Simulation summary

formula & case & functional & remark & result \\
\hline
freestanding ZrO2 membrane with (001) faces and 6 cation layers, derived from the monoclinic P21/c polymorph & adsorbate-free (2 × 1) surface unit cell & one-shot HSE06 on r²SCAN+rVV10 orbitals and geometries & this method missed its lab check; the k-mesh can miss a band edge & ionisation potential from the bulk valence band maximum averaged over the two faces 9.04 eV \\
free-standing (110) slab of tetragonal (P42/nmc) HfO2 with 6 cation layers & 3 adsorbed H2O per face per 26 Å² surface unit cell, indices based on a 3.6 × 3.6 × 5.2 Å unit cell & one-shot HSE06 on r²SCAN+rVV10 orbitals and geometries & not checked against measurements; some molecules are loosely bound and turn easily; sensitive to the arrangement of H; the k-mesh can miss a band edge & VBM depth below the mean vacuum level of the two faces 6.75 eV; electron affinity referenced to the mean vacuum level of the two surfaces 0.82 eV; calculated electronic band gap (counting any surface states) 5.92 eV \\
free-standing (101) slab of polar orthorhombic (Pca21) Hf0.5Zr0.5O2 with 8 cation layers & polar axis c, Hf and Zr in alternate planes, at +3% biaxial strain, with 1 × (OH⁻ added on the positive face and H⁺ added on the negative face) per 39 Å² cell & r²SCAN+rVV10 & not checked against measurements; sensitive to the arrangement of H; the k-mesh can miss a band edge & ionization energy (IE) of the surface toward which the polarization points 7.01 eV; ionization potential (IP) of the negative polar face 5.35 eV; electron affinity E_vac − E_C on the side with positive bound polarization charge 3.37 eV; χ (P⁻ surface) 1.70 eV; calculated electronic band gap (counting any surface states) 3.64 eV \\